| crystal | symmetry | method | result |
|---|---|---|---|
| P2Pt7Sn2Y | I4/mmm, #139 | r²SCAN | states at Fermi level with spin-orbit coupling 0.29 per eV per atom |
| Ni2IrGa | P4/mmm | r²SCAN | states at Fermi level with spin-orbit coupling 0.69 per eV per atom |
| La3IrSi3 | C2/m | r²SCAN | states at Fermi level with spin-orbit coupling 0.58 per eV per atom; cohesive energy with spin-orbit coupling 5.44 eV/atom |
| K4Np3S8V | R-3m, #166 | r2SCAN+rVV10 | states at Fermi level with spin-orbit coupling 0.19 per eV per atom |
| Ga2Hf2Nb | P4/mbm, #127 | r²SCAN | states at Fermi level with spin-orbit coupling 0.70 per eV per atom |
| La2MnPt4Sb3 | P-4m2 | r²SCAN | states at Fermi level with spin-orbit coupling 0.44 per eV per atom |
| Hf3CoGe3 | C2/m | r²SCAN | states at Fermi level with spin-orbit coupling 0.40 per eV per atom |
| AgPt6W | P4/mmm, #123 | r²SCAN | states at Fermi level with spin-orbit coupling 0.60 per eV per atom |
| InPt4Si3Y2 | P-4m2, #115 | r²SCAN | states at Fermi level with spin-orbit coupling 0.49 per eV per atom |
| IrNi | Pmma, #51 | r²SCAN | states at Fermi level with spin-orbit coupling 1.23 per eV per atom; cohesive energy with spin-orbit coupling 5.43 eV/atom |
| Au6Zn5Sn | P2/m | r²SCAN | states at Fermi level with spin-orbit coupling 0.25 per eV per atom |
| ZrIrSn | P-62c | r²SCAN | states at Fermi level with spin-orbit coupling 0.33 per eV per atom |
| GaLa2Sn2 | C2/m, #12 | r²SCAN | states at Fermi level with spin-orbit coupling 0.17 per eV per atom |
| Zr2PbC | P63/mmc | r²SCAN | states at Fermi level with spin-orbit coupling 0.41 per eV per atom |
| CoIrScTi | F-43m, #216 | r²SCAN | states at Fermi level with spin-orbit coupling 0.35 per eV per atom; cohesive energy with spin-orbit coupling 5.65 eV/atom |
| RhPd12Pt3 | P4/mmm | r²SCAN | states at Fermi level with spin-orbit coupling 1.46 per eV per atom |
| MnPd2Pt9 | P4/mmm, #123 | r²SCAN | states at Fermi level with spin-orbit coupling 1.30 per eV per atom |
| BiTe4Y5 | I4/mmm, #139 | r2SCAN+rVV10 | states at Fermi level with spin-orbit coupling 0.54 per eV per atom |
| FeHf2Nb | P4/mmm, #123 | r²SCAN | states at Fermi level with spin-orbit coupling 0.72 per eV per atom; cohesive energy with spin-orbit coupling 5.76 eV/atom |
| GaTe5Y6 | C2/m, #12 | r2SCAN+rVV10 | states at Fermi level with spin-orbit coupling 0.43 per eV per atom |
| HfPt4Si2Y | Amm2, #38 | r²SCAN | states at Fermi level with spin-orbit coupling 0.28 per eV per atom; cohesive energy with spin-orbit coupling 6.13 eV/atom |
| BPt3 | P2221, #17 | r²SCAN | states at Fermi level with spin-orbit coupling 0.47 per eV per atom; cohesive energy with spin-orbit coupling 5.61 eV/atom |
| U2TiS5 | Pnma | r²SCAN | states at Fermi level with spin-orbit coupling 0.37 per eV per atom |
| IrMg6Pt2 | P-3m1, #164 | r²SCAN | states at Fermi level with spin-orbit coupling 0.34 per eV per atom; cohesive energy with spin-orbit coupling 3.50 eV/atom |